First-principles data

A 2D form of 3R-tungsten disulphide (2-layer-thick film) was studied in HSE06@PBE (remark: doubtful), where its electron affinity equals 3.52 eV.